{"formula": "Ta2Si", "sg": "I4/mcm", "case": "free-standing 0.64 nm diameter [001] nanowire, 10 atoms per repeat, as Ta6Si4, 300 K, current along the wire", "xc": "PBEsol + non-self-consistent spin-orbit coupling on rescaled r²SCAN geometries", "remark": "not checked against measurements; functionals differ widely on its moments; very sensitive to the Fermi level; run without spin, though it may be magnetic", "ballistic conductance Gb with EF shifted by -0.2 eV [G₀]": 0.896, "ballistic conductance Gb with EF shifted by -0.1 eV [G₀]": 1.85, "ballistic conductance Gb with EF shifted by +0.1 eV [G₀]": 1.01, "ballistic conductance Gb with EF shifted by +0.2 eV [G₀]": 1.15}
{"formula": "diamond cubic Si", "sg": "Fd-3m", "case": "Al on Si's site next to Te on Si's site, in its lowest form at each charge", "xc": "HSE06 hybrid DFT", "lowest principal elastic dipole moment at charge +1 and EF = Ev (positive sign: defect expands the lattice) [eV]": 9.6, "P2 (principal elastic dipole components ordered P1 ≤ P2 ≤ P3, positive = expansive), q = +1, EF = E_VBM [eV]": 11.1, "largest principal value of the elastic dipole tensor in charge state +1 with the Fermi level at the VBM (positive for lattice expansion) [eV]": 11.1}
{"formula": "a single Zr adatom at a B step (with a triangular microfacet) of Ti(0001)", "xc": "RPBE", "remark": "the same calculation in r2SCAN+rVV10 missed its lab check on metal adatoms", "adsorption energy at the base of the step, with respect to an isolated atom (negative means binding) [eV]": -5.687}
{"formula": "H2O* + Br* -> HBr* + OH* on Mo/Si-terminated tetragonal MoSi2 (110)", "xc": "RPBE//rev-vdW-DF2", "activation barrier with respect to the separately adsorbed reactants [eV]": 1.01}
{"formula": "α-aluminum(III) oxide", "sg": "R-3c", "case": "Rh_{Al}, charge -3, spin 1/2, about C1 symmetry, nucleus: Al with 6 O at 1.77 to 2.04 Å, 3.02 Å from the atom with the most spin", "xc": "HSE06 hybrid DFT", "remark": "this charge is never the stable one; the isotropic part lacks core polarization", "aluminum-27 A-tensor principal value closest to zero [MHz]": 5.38, "intermediate-magnitude principal value of the ²⁷Al hyperfine tensor [MHz]": 5.57, "aluminum-27 A-tensor principal value with the largest magnitude [MHz]": 7.86}
{"formula": "gaseous Al(allyl)Me2", "case": "name: (allyl)dimethylaluminium", "xc": "G0W0@ωB97X-D3(BJ)//ωB97X-D3(BJ)", "remark": "not checked against measurements", "binding energy of occupied level 2, counted from the highest, with levels of like energy grouped [eV]": 10.0, "binding energy of occupied level 3, counted from the highest, with levels of like energy grouped [eV]": 10.9, "binding energy of occupied level 4, counted from the highest, with levels of like energy grouped [eV]": 12.8, "binding energy of occupied level 5, counted from the highest, with levels of like energy grouped [eV]": 13.4, "binding energy of occupied level 6, counted from the highest, with levels of like energy grouped [eV]": 13.8, "binding energy of occupied level 7, counted from the highest, with levels of like energy grouped [eV]": 14.9}
{"formula": "single Mn atom adsorbed on the Cu(110) surface at a biaxial tensile strain of 3%", "xc": "r²SCAN+rVV10", "remark": "the adatom is metastable, as it's lower once it enters or rearranges the surface", "nearest Cu neighbor distance at the minimum-energy binding site [angstrom]": 2.44, "height above the topmost atom of the clean surface at the most stable adsorption site [angstrom]": 1.26, "q_Bader at the most stable adsorption site [e]": 0.59, "unsigned Hirshfeld spin moment of the adatom in its ground-state adsorption site [μ_B]": 4.67}
{"formula": "amorphous ternary oxide containing indium and gallium in a mole ratio of 1 to 1", "case": "Ga atom (neighbours O at 1.84, 1.92, 1.95 and 2.09 Å; H at 1.63 Å; nearest metal Ga at 3.02 Å; 1.63 Å from the defect) at an O vacancy holding two H (charge 0; as two H on metals; the missing O was bonded to 2 In and 1 Ga; nearest metals Ga at 1.7 Å, In at 2.2 Å, In at 2.2 Å, In at 3.6 Å and Ga at 3.7 Å)", "xc": "r2SCAN meta-GGA", "remark": "not checked against measurements; a learned potential made the glass; with the core hole its sign may differ", "initial-state Ga 1s core-level binding energy shift relative to the Ga average in the defect-free film [eV]": -0.01, "Ga 1s binding energy shift without final-state effects, relative to the same atom in the absence of the defect [eV]": 0.07}
{"formula": "amorphous ternary oxide containing gallium and zinc in a mole ratio of 2 to 1", "case": "O atom (neighbours Ga at 1.81 Å (which has 4 O), Zn at 1.88 Å (4 O), Ga at 1.88 Å (3 O); 2.51 Å from the defect) at an O vacancy with one H 3.0 Å away (charge 0; as H on metal; the missing O was bonded to 2 Ga and 2 Zn; the metals nearest to the vacant site are Ga at 1.9 Å, Zn at 2.1 Å, Ga at 2.1 Å, Zn at 3.2 Å and Ga at 3.2 Å)", "xc": "LAK on r²SCAN geometries", "remark": "a learned potential made the glass; this form is never the stable one in HSE06", "integrated s spin density within the atom's PAW sphere [electrons]": 0.003, "atomic p spin population (PAW sphere) [electrons]": 0.035}
{"formula": "the gas-phase abstraction Rh(EtCp)(CO)2 + NH2 → Rh(cyclo[C(CH2CH2)CHCHCHCH])(CO)2 + NH3", "xc": "ωB97M-V//ωB97X-D3(BJ)", "remark": "this method missed its lab check on transition metals' reaction enthalpies", "enthalpy of reaction at 298 K [kJ/mol]": -23.9, "Gibbs free energy of reaction at 100 °C and 1 bar [kJ/mol]": -26.8, "Gibbs free energy of reaction at 200 °C and 1 bar [kJ/mol]": -27.9, "Gibbs free energy of reaction at 300 °C and 1 bar [kJ/mol]": -29.0, "Gibbs free energy of reaction at 400 °C and 1 bar [kJ/mol]": -30.3}
{"formula": "shorted metal-ferroelectric-metal structure of Pca2_1 HfO2(001) with C-terminated TiC(111) as top and bottom electrodes", "case": "8 cation planes thick, rock-salt TiC strained to fit the film, single domain, polarization counted from cubic fluorite, at the interface that the polarization points toward", "xc": "r²SCAN+rVV10", "remark": "not checked against measurements; an electrode reconstructed; an interface reacted; the film reconstructed here", "Hf(film)–Ti(electrode) contacts per unit interface area [per nm²]": 21.7, "minimum d(Hf–Ti) across the interface (film Hf, electrode Ti) [angstrom]": 3.14, "mean interfacial bond length between film Hf and electrode Ti [angstrom]": 3.49}
{"formula": "unsupported (11-20) film of hexagonal (P-3m1) La2O3, 7 cation layers thick", "case": "indexed on a 3.9 × 3.9 × 6.1 Å cell, bare", "xc": "r²SCAN+rVV10", "remark": "not checked against measurements", "surface stress component parallel to the 6.08 Å lattice vector (positive = tensile) [N/m]": -0.25, "surface stress component perpendicular to the 6.08 Å axis (positive in tension) [N/m]": 1.53, "absolute off-diagonal component of the surface stress tensor, with one axis along the 6.08 Å cell edge [N/m]": 1.07}
{"formula": "orthorhombic Hf0.5Zr0.5O2(100)/amorphous Al2O3 stack", "case": "Al atom (bonded to 5 O at 1.82 to 2.02 Å; 2.9 Å from the defect's centre; 2.3 Å into the amorphous Al2O3 from the interface) at interstitial O (charge 0; 4.1 Å into the amorphous Al2O3 from the interface) in a stack", "xc": "HSE06 ΔSCF", "remark": "atoms' shifts narrowly missed their lab check; one small model of the interface; the alloy is an ordered stand-in; a lower structure may be missing; the frozen core made Al's shifts 12% off in test molecules", "Al 2p XPS peak shift toward higher binding energy from the average position inside the amorphous Al2O3 before the defect is introduced [eV]": 0.52}
{"formula": "wolfram", "sg": "Im-3m", "case": "ordered alloy with Zr substituting for 1 of 16 W atoms, neutral W15Zr cell of symmetry Pm-3m, in tension along [100], other stresses relaxed", "xc": "RPBE", "true tensile stress at 15% strain [GPa]": 26.4, "true tensile stress at 17.5% strain [GPa]": 25.9}
{"formula": "α-quartz SiO2", "sg": "P3221", "case": "P on Si's site next to interstitial O, net spin 0 μB at charge +1 and 1 μB at charge 0, in a metastable form at charge 0", "xc": "DD-r²SCAN", "remark": "a lower electronic state was found; one vibration describes it poorly; such values missed their lab check", "SHR in charge state +1, from the geometry of charge state 0": 86, "effective phonon energy at charge +1, +1/0 configuration coordinate [meV]": 51, "SHR in charge state 0, from the geometry of charge state +1": 130, "effective phonon energy at charge 0, +1/0 configuration coordinate [meV]": 43}
{"formula": "Cu/V(110), single adatom at a close-packed step", "xc": "transition-state theory on PBEsol", "remark": "the same calculation in r2SCAN+rVV10 missed its lab check on barriers", "rate constant k(25 °C) per path for descent of the step by hopping [s⁻¹]": 0.23, "rate constant k(100 °C) per path for descent of the step by hopping [s⁻¹]": 91, "rate constant k(250 °C) per path for descent of the step by hopping [s⁻¹]": 86000, "rate constant k(400 °C) per path for descent of the step by hopping [s⁻¹]": 3.8e+06}
{"formula": "amorphous ternary oxide containing gallium and zinc in a mole ratio of 1 to 5", "case": "O atom (bonded to 4 Zn; 3.83 Å from the defect) at interstitial H (charge -1; as a hydroxyl; nearest metals Zn at 2.3 Å, Zn at 2.5 Å, Zn at 2.8 Å, Zn at 3.0 Å and Zn at 3.4 Å)", "xc": "HSE06 on r²SCAN geometries", "remark": "such values missed their lab check; a learned potential made the glass; metals trap two of the electrons, and in HSE06 such forms are almost never as stable as charge +1; includes a lasting rearrangement of the glass", "oxygen-17 quadrupolar coupling C_Q [MHz]": -2.21}
{"formula": "amorphous ternary oxide containing indium and zinc in a mole ratio of 1 to 2", "case": "O atom (bonded to 1 In and 3 Zn; 2.86 Å from the defect) at an O vacancy (charge 0; the missing O was bonded to 2 In and 2 Zn; nearest metals Zn at 1.5 Å, Zn at 1.6 Å, In at 2.3 Å, In at 2.6 Å and Zn at 2.9 Å)", "xc": "HSE06 on r²SCAN geometries", "remark": "such values missed their lab check; a learned potential made the glass", "oxygen-17 quadrupolar coupling C_Q [MHz]": -2.68}
{"formula": "ZnTe (F-43m) with P on 1.56% of the Te sites (2.8×10²⁰ cm⁻³)", "case": "periodic array of neutral dopants, at the undoped r2SCAN+rVV10 lattice, no spin-orbit coupling", "xc": "r2SCAN meta-GGA", "remark": "the same calculation in HSE06 missed its lab check", "energy upshift ΔE of the fundamental absorption edge [eV]": 0.174, "hole optical mass [m₀]": 0.520, "Drude plasma frequency [eV]": 0.858}
{"formula": "H-covered Si0.25Ge0.75(001)-2×1, strained to the lattice of Si (−3.0%)", "case": "reaction H* + H* → H2(g) (recombinative desorption) at neighbouring atoms of two dimers in one row (Si-H and Si-H), 2.36 nm² cell", "xc": "RPBE//r²SCAN+rVV10", "remark": "r2SCAN+rVV10 missed its lab check on barriers; one random arrangement of the alloy", "overall kinetic barrier (largest E_later − E_earlier over all pairs of states, counting desorption) [eV]": 2.18}
{"formula": "GaF3(01-12) at its fivefold site", "case": "reaction Ga(Me2amd)3* → Ga vacancy + Ga(Me2amd)3(g) (Me2amd = N,N'-dimethylacetamidinate) at a top Ga atom (originally bonded to 5 F), 2.01 nm² cell", "xc": "ωB97M-V//r²SCAN+rVV10", "remark": "not checked against measurements; a state may be metastable", "etch product desorption energy [eV]": 4.63}
{"formula": "a free-standing (001) film of 6 cation layers cut from monoclinic (P21/c) ZrO2", "case": "2×1 cell, bare, doped with 2 Sm for Zr and 1 O vacancy per 54 Å² cell, dopants in the outermost cation layer", "xc": "PBEsol on r²SCAN+rVV10 geometries", "remark": "the same calculation in r2SCAN+rVV10 missed its lab check; the doped film is only metastable with the dopants in the middle; includes a rearrangement of a face with the dopants in the middle", "E_seg, energy with the dopants at the segregated site minus that with them at the film center [eV per Sm]": -0.527}
{"formula": "H-decorated V_N near the interface between SiO2 and the polar GaN surfaces", "case": "3.9 Å into the GaN from interface 1, the Ga face, (0001), of GaN against SiO2", "xc": "r2SCAN meta-GGA", "remark": "one site in one model; shallow levels aren't counted; the passivant doesn't stay bonded at the defect", "equilibrium trap charge state with the Fermi level at Ev of GaN [e]": 2, "q (EF at GaN CBM) [e]": 0.00}
{"formula": "hafnium metal", "sg": "P63/mmc", "case": "Ni diffusing by the vacancy mechanism, on Hf's site, paired with a vacancy of Hf", "xc": "r2SCAN meta-GGA", "remark": "this method missed its lab check on differences between solutes", "Ea for diffusion, equilibrium cv [eV]": 3.14, "extrinsic diffusion activation energy (fixed vacancy concentration) [eV]": 0.62}